intermetallic Sc3NbCo4 (space group I4/mmm, no. 139) by DFT (r2SCAN) → average QTAIM charge of Sc 1.46 e, average QTAIM charge of Nb 0.80 e, average QTAIM charge of Co -1.29 e
intermetallic MoZn (space group P2_1/m, no. 11) by DFT (r2SCAN) → average QTAIM charge of Mo 0.14 e, average QTAIM charge of Zn -0.14 e